formula & symmetry & measured & method & result \\
\hline
B4Os4SrTh & F222 & - & r2SCAN meta-GGA & density 12.25 g/cm^3; energy above the lowest-energy combination of other phases 18 meV per atom; E_coh 6.88 eV per atom; DOS at E_F 0.33 per eV per atom \\
AgAlIn2Te4 & P3m1 & - & r2SCAN meta-GGA & density 5.35 g/cm^3; energy above the lowest-energy combination of other phases 92 meV per atom; E_coh 2.91 eV per atom; DOS at E_F 0.02 per eV per atom \\
In4PH4I5 & P2 & - & r²SCAN+rVV10 & density 4.77 g/cm^3; energy above the lowest-energy combination of other phases 67 meV per atom \\
B4Ta3 & Immm & density = 13.69 g/cm³ (D7b, X-ray density) & r2SCAN meta-GGA & density 13.50 g/cm^3; energy above the lowest-energy combination of other phases 0 meV per atom; E_coh 7.73 eV per atom; DOS at E_F 0.24 per eV per atom \\
AgRhS2 & P3m1 & - & r²SCAN+rVV10 & density 6.39 g/cm^3; energy above the lowest-energy combination of other phases 48 meV per atom; E_coh 4.19 eV per atom \\
Be2N4Ta3 & P6_3/mmc & - & r2SCAN meta-GGA & density 12.20 g/cm^3; energy above the lowest-energy combination of other phases 237 meV per atom; E_coh 6.63 eV per atom; DOS at E_F 0.31 per eV per atom \\
Cs2TlCuSnTe4 & P212121 & - & r2SCAN meta-GGA & density 5.52 g/cm^3; energy above the lowest-energy combination of other phases 27 meV per atom; E_coh 2.83 eV per atom \\
GeO4Te & P2_1/m & - & r²SCAN+rVV10 & density 5.15 g/cm^3; energy above the lowest-energy combination of other phases 91 meV per atom; E_coh 4.41 eV per atom \\
rhombohedral bismuth iron oxide & R3c & density = 8.38 g/cm³ (bulk) & r²SCAN+U & density 8.29 g/cm^3; energy above the lowest-energy combination of other phases 4 meV per atom \\
B2O12W3 & P-3 & - & r2SCAN meta-GGA & density 5.87 g/cm^3; energy above the lowest-energy combination of other phases 75 meV per atom; E_coh 6.45 eV per atom \\
B6ReW2 & Cmcm & - & r2SCAN meta-GGA & density 12.20 g/cm^3; energy above the lowest-energy combination of other phases 4 meV per atom; E_coh 7.13 eV per atom; DOS at E_F 0.25 per eV per atom \\
Al6PdPt2 & P-3m1 & - & GGA-PBEsol & density 7.12 g/cm^3; DOS at E_F 0.39 per eV per atom \\